First-principles data

When the band of the O-H stretch of hydrogen-bonded OH bonded to Si (the higher in wavenumber of 2 such; one mode per cell) at the reacting site after the step O-SiMe3* + ZrCp(NMe2)3 → O-Zr(C5H5)(NMe2)2* + SiMe3(NMe2) (earlier: SiMe3(NMe2) binds at O-H and loses NMe2 as HNMe2) on low-cristobalite SiO2(101) (single-silanol coverage: 4.9 nm⁻²) (1.6 nm² cell) is calculated with rev-vdW-DF2 (remark: such values missed their lab check in r2SCAN+rVV10; the product may have lower forms), the harmonic wavenumber is 3341 cm-1. We ran PBEsol on the band of the rock of NH2 bonded to two Si (one mode per cell) at the reacting site after the step N-MoF5* + NH3 → N-MoF4(NH2)* + HF (earlier: MoF6 binds at N-H and loses F as HF; one surface proton had also moved) on β-Si3N4(0001) covered with NH2 (6.0 nm⁻²) and NH (6.0 nm⁻²) (1.5 nm² cell) (remark: such values missed their lab check in r2SCAN+rVV10; the product may have lower forms; less sure, as it couples to atoms that were held) and found that its harmonic wavenumber is 791 cm-1. When the band of the bend of OH bonded to two Hf (the higher in wavenumber of 2 such; 2 modes per cell) at the reacting site before the step O-H* + ZrCl4 → O-ZrCl3* + HCl on (-111) facet of monoclinic HfO2 hydroxylated to 2.3 terminal and 2.3 bridging OH sites per nm² (1.3 nm² cell) is calculated with r2SCAN+rVV10 (remark: such values missed their lab check in r2SCAN+rVV10), the harmonic wavenumber (intensity-weighted mean) is 1083 cm-1 and the harmonic wavenumber with D in place of H is 786 cm-1. When the band of the umbrella of CH3 bonded to C (mixed with the antisymmetric deformation of CH3 bonded to C; the higher in wavenumber of 2 such; one mode per cell) at the reacting site after the step ZnEt2 → ZnEt* + Et* on pristine Mo(110) (1.1 nm² cell) is calculated with r2SCAN+rVV10 (remark: such values missed their lab check in r2SCAN+rVV10; the product may have lower forms), the harmonic wavenumber is 1570 cm-1 and the harmonic wavenumber with D in place of H is 1160 cm-1.